Q: What does r2SCAN meta-GGA give for a neutral Nb-on-Ti antisite defect in Ti2NbAl9 in I4/mmm (48-site supercell)?
A: The mean outward shift of the defect site's first shell of neighbours is 0.010 Å and the largest shift of a host atom is 0.013 Å.

Q: What does r2SCAN meta-GGA give for a neutral Sb-on-Cu antisite defect (site 1 of 3) in Ba2Cu4GeSb3 in P-4m2 (30-site supercell)?
A: The mean outward shift of the defect site's first shell of neighbours is 0.253 Å and the largest shift of a host atom is 0.271 Å.